Computed values

formula	case	functional	remark	shortest bond from adsorbate C to surface Pd [Å]	largest change in Co-C bond length on adsorption [Å]	largest change in Co-Co bond length on adsorption [Å]	largest change in C-H bond length on adsorption [Å]
dicobalt hexacarbonyl tert-butylacetylene adsorbed on bare Pd(111)	coverage 0.61 per nm², intact	r2SCAN+rVV10	partly dissociated, with a bond stretched by over 18%	1.97	1.465	0.242	0.106